Simulation summary

crystal; space group; functional; remark; ω_max(Γ) [cm^-1]
LaPtGe; I4_1md; r²SCAN; without LO-TO splitting; 225